When a surface Hf atom (bonded to 4 O and 2 F, and to O of the adsorbate; 1.0 Å below the adsorbate-free surface's top heavy atom) beside intact adsorbed RuO4 on fluorinated monoclinic HfO₂(001) with 7.6 × 10¹⁴ bridging F atoms/cm² (coverage 0.95 per nm²) is calculated with r2SCAN on r2SCAN+rVV10 geometries (remark: one of several forms of this termination; the surface is metastable, as it has a lower form), the Bader effective charge of hafnium in the ground state is 2.67 e and the Bader charge of Hf with the core hole (hole charge included) is 2.85 e.